DFT results

At the DFT (PBEsol) level, Cd3S2Te [No. 8] (under biaxial strain of +4.5% in the (001) plane) shows a directional harmonic mean hole mass ⟨1/m_h*⟩⁻¹ of 0.464 m_0 and a half-trace of the in-plane stress tensor (compression negative) of 3.610 GPa.
At the r2SCAN meta-GGA level, Ba2SrTi3O9 [Amm2] (-4.5% biaxial strain in the (010) plane) shows a directional harmonic mean hole mass ⟨1/m_h*⟩⁻¹ of 1.163 m_0.
At the HLE17 level, C2H6Hg [No. 14] (at 1 GPa) (remark: doubtful) shows a directional harmonic mean hole mass ⟨1/m_h*⟩⁻¹ of 2.327 m_0.
According to GFN1-xTB (tight binding), 36H-silicon carbide [No. 156] (applied [0001]–[11-20] shear of +4.5%) (remark: doubtful: the result may have an error that comes from the set-up or the analysis) has a directional harmonic mean hole mass ⟨1/m_h*⟩⁻¹ of 1.686 m_0. In the lab, unstrained SiC (phase not stated) shows a hole mass of 1 m_e (mean value).
According to DFT (PBEsol), chalcopyrite-type zinc silicon phosphide has a directional harmonic mean hole mass ⟨1/m_h*⟩⁻¹ of 0.269 m_0. As measured, it has a hole mass of 0.4 m_e.
At the DFT-LDA level, ordered HgSe0.75S0.25 [No. 2] shows a directional harmonic mean hole mass ⟨1/m_h*⟩⁻¹ of 0.685 m_0.
At the PBEsol+D3(BJ) level, CdBi2S4 [No. 166] (ε_[1-100] = +0.75%, uniaxial) shows a directional harmonic mean hole mass ⟨1/m_h*⟩⁻¹ of 0.341 m_0, a strain energy of 0.313 meV per atom and a tension-positive uniaxial stress of 0.600 GPa.
According to r2SCAN meta-GGA, Zn3In2Se6 [No. 146] (ε_[11-20] = +0.75%, uniaxial) has a directional harmonic mean hole mass ⟨1/m_h*⟩⁻¹ of 0.384 m_0, a strain energy of 0.241 meV per atom and a tension-positive uniaxial stress of 0.446 GPa.
At the DFT-LDA level, BrI [No. 63] (under biaxial strain of -2% in the (001) plane) (remark: doubtful) shows a directional harmonic mean hole mass ⟨1/m_h*⟩⁻¹ of 1.628 m_0.
At the DFT (PBEsol) level, Zn2P2O7 (zinc pyrophosphate) [No. 14] shows a directional harmonic mean hole mass ⟨1/m_h*⟩⁻¹ of 1.431 m_0.
At the PBEsol+D3 level, Cd2Al2S2Se3 [No. 164] shows a directional harmonic mean hole mass ⟨1/m_h*⟩⁻¹ of 0.414 m_0.
According to r2SCAN meta-GGA, Tl2PdF3Br [Amm2] (remark: doubtful) has a directional harmonic mean hole mass ⟨1/m_h*⟩⁻¹ of 2.346 m_0.
According to HISS, Ca4SbBr5 [No. 12] (ε_[010] = +3%, uniaxial) (remark: doubtful) has a directional harmonic mean hole mass ⟨1/m_h*⟩⁻¹ of 0.634 m_0.
According to DFT (PBEsol), KLaSn2O6 [No. 123] (remark: doubtful) has a directional harmonic mean hole mass ⟨1/m_h*⟩⁻¹ of 1.864 m_0.
According to OFR2, sphalerite-type cadmium selenide (ε_[111] = +2.25%, uniaxial) has a directional harmonic mean hole mass ⟨1/m_h*⟩⁻¹ of 0.193 m_0, a strain energy of 1.959 meV per atom and a tension-positive uniaxial stress of 1.300 GPa. In the lab, unstrained CdSe (P63mc) shows a hole mass of 0.6 m_e.
According to DFT (PBEsol), LiFeBr2I2 [No. 5] (under biaxial strain of -0.75% in the (001) plane) (remark: doubtful) has a directional harmonic mean hole mass ⟨1/m_h*⟩⁻¹ of 1.435 m_0.